With DFT (PBE), we obtain for monoclinic ordered K2.5Na0.5SbO4 in P2 (remark: doubtful: it includes the strain energy of another functional's geometry) a formation energy of -1.45 eV/atom.